Computed values

| Crystal | Symmetry | Case | Functional | Formation energy [eV per atom] | measured |
|---|---|---|---|---|---|
| TaGa2Ge2 | Pmma | - | r²SCAN | -0.1 | - |
| LaAlGeS5 | #14 | - | r2SCAN+rVV10 | -1.3 | - |
| TiTa7Fe4Ir6Sn8 | #160 | - | r²SCAN | -0.4 | - |
| W9Si | #123 | - | r²SCAN | 0.0 | - |
| AlZr2Se6 | #6 | - | r2SCAN+rVV10 | -1.3 | - |
| BaIn2ZrSe6 | C2/c | - | r²SCAN | -1.3 | - |
| VO2 | #63 | - | r2SCAN+U | -2.4 | VO2 (P21/c): formation enthalpy -716.1 kJ/mol (298 K) |
| Sr5Sn2Ge | I4/m | - | r²SCAN | -0.7 | - |
| Bi3ZrIr4O14 | #166 | - | PBEsol | -1.3 | - |
| ScSiO2(BO3) | #2 | treated as non-magnetic | r²SCAN | -3.1 | - |
| TiGe2N4 | P4122 | - | r²SCAN | -0.5 | - |
| NiHfSe4 | #2 | - | r2SCAN+rVV10 | -0.9 | - |
| FeCoAg2 | #129 | - | r²SCAN | -0.1 | - |
| SrSb2Te4 | #62 | - | r²SCAN | -0.6 | - |
| NbV2C2Se2 | #164 | - | r²SCAN | -0.7 | - |
| Tl2Ba2GeSe5 | #140 | - | r²SCAN | -1.2 | - |